Pb2MgSnTe4 (R3m), on the lattice of Pb2CdSnTe4 by r2SCAN meta-GGA => computed energy gap 0.63 eV
Mg7S2Se3Te2 (R3m), -1% biaxial strain in the (0001) plane by DFT (PBEsol) => ε<sub>zz</sub> (z normal to the (0001) plane) 0.808 %
Cd<sub>2</sub>Pb<sub>2</sub>S<sub>3</sub>Se (Pmm2) by DFT (PBEsol) => lowest optical-branch frequency at the BZ center (negative for an imaginary mode) -39.88 cm^-1
AuSnSb (Pmn2<sub>1</sub>) by r2SCAN+rVV10 => computed energy gap 0.00 eV
MnCuAl (P4/nmm) by DFT (PBEsol) => atomic volume 11.7 A^3/atom
NaVI<sub>3</sub> (P6<sub>3</sub>/mmc) by B3LYP (remark: not the ground state) => magnetic moment 0.60 Bohr magnetons per atom
Ni5Al4Si (P4/mmm) by optB88-vdW => E<sub>form</sub> -0.59 eV atom⁻¹
Sr<sub>4</sub>Pd<sub>4</sub>SbAs<sub>3</sub> (Imm2) by r2SCAN meta-GGA => atomic volume 24.7 A^3/atom
Mo<sub>3</sub>N (P6<sub>3</sub>22) by HSE06 hybrid DFT => lowest optical-branch frequency at the BZ center (negative for an imaginary mode) 118.9 cm^-1
In<sub>2</sub>Ga<sub>2</sub>P<sub>3</sub>Bi (R3m) by r2SCAN meta-GGA => E<sub>form</sub> -0.25 eV atom⁻¹
TiNiAgAl (F-43m), under 8 GPa by HSE06 hybrid DFT => electronic density of states near the Fermi level (within about 0.2 eV) 0.361 states/eV per atom, average Fermi velocity 4.877 10⁵ m/s
W<sub>2</sub>Ta (Cmcm) by EAM (force field) => atomic volume 16.5 A^3/atom
AsF<sub>3</sub> (Pna2<sub>1</sub>) by PET-MAD-S 1.6+D3(BJ) (machine-learned potential) (remark: without LO-TO splitting) => top zone-centre optical mode 689 cm^-1
Ti<sub>6</sub>N<sub>2</sub>O (P-31m) by SevenNet-0 (machine-learned potential) => E<sub>form</sub> -1.49 eV atom⁻¹
Fe<sub>2</sub>InB<sub>2</sub> (Cmmm) by DFT (PBEsol) => electronic density of states near the Fermi level (within about 0.4 eV) 0.473 states/eV per atom, maximum atom-resolved spin moment 1.048 Bohr magnetons
NaCrTiS<sub>4</sub> (Cm), under 5 GPa by HLE17 => magnetic moment 0.43 Bohr magnetons per atom
ZrSnS<sub>4</sub> (P2/m) by rev-vdW-DF2 (remark: without LO-TO splitting) => top zone-centre optical mode 320 cm^-1
AgCu<sub>5</sub> (P-62m), lattice parameters set to AgZn<sub>5</sub> values by r2SCAN meta-GGA (remark: doubtful: a control may not isolate what it is meant to, or may not be quite as described) => direction-averaged ω<sub>p</sub> 7.279 eV, ab-plane unscreened plasma frequency 7.373 eV, c-axis Drude plasma frequency 7.085 eV, direction-averaged ρλ 8.941 10⁻¹⁶ Ω m², basal-plane ρλ 8.497 10⁻¹⁶ Ω m², c-axis resistivity–mean free path product 9.983 10⁻¹⁶ Ω m²
HfTaIr<sub>4</sub>Zn<sub>2</sub> (P4/mmm) by optB88-vdW (remark: doubtful: it includes the strain energy of another functional's geometry) => E<sub>form</sub> -0.64 eV atom⁻¹
CaAg<sub>2</sub>In (P4/mmm) by r2SCAN meta-GGA (remark: without LO-TO splitting) => top zone-centre optical mode 197 cm^-1
weberite-type La<sub>3</sub>TaO<sub>7</sub> by DFT (PBEsol) => atomic volume 14.7 A^3/atom
BaS2O6 (R3) by DFT-LDA => E<sub>form</sub> -1.99 eV atom⁻¹
Cu<sub>5</sub>Si (Cmmm) by r2SCAN+D3(BJ)-ATM => electronic density of states near the Fermi level (within about 0.2 eV) 0.296 states/eV per atom
Al<sub>2</sub>Ga<sub>2</sub>TiO<sub>8</sub> (C2/m) by DFT-LDA (remark: doubtful: it includes the strain energy of another functional's geometry) => E<sub>form</sub> -2.89 eV atom⁻¹